First-principles data

* BaCaZn, (100) slab, about 14 Å thick (on the ordered crystal's own axes): vdW-DF3-opt2 work function Φ 2.99 eV
* orthorhombic dimolybdenum carbide(110) slab, 3.7 Å film: r²SCAN+SOC work function Φ 3.51 eV; vs measured: Mo2C (phase not stated): work function = 4.74 eV
* In₂Pd₈Zn(110) slab (C2/m), 11.7 Å film: HSE06 work function Φ 4.41 eV
* NbTa₁₁(010) slab (Cmmm), 7.0 Å film: PBEsol work function Φ 4.89 eV
* IrSiZr, (100) slab, about 13 Å thick, with Pb for the outermost Si: HSE06 work function Φ 4.25 eV
* Sn₄Ti₇(10-11) slab (R-3m), 14.3 Å film: r²SCAN-L work function Φ 3.74 eV
* Hf₂ScSi₂(100) slab (P4/mbm), 10.5 Å film: PBEsol work function Φ 3.74 eV
* AlPt₅(10-10) slab (P-62m), 8.3 Å film: HSE06 work function Φ 5.38 eV
* CoLaP₂Pd, (110) slab, about 8 Å thick ({100} on the underlying tetragonal axes), with Fe for the outermost Co: PBEsol work function Φ 3.95 eV
* Ge₂Ni₂Yb(100) slab (I4/mmm), 4.0 Å film: rev-vdW-DF2 work function Φ 4.30 eV
* AuBa₂Ca(11-20) slab (R3m), 8.9 Å film: SOGGA work function Φ 2.33 eV
* Fe₄Ni₇Pd(001) slab (P-1), 6.1 Å film: PBEsol work function Φ 5.08 eV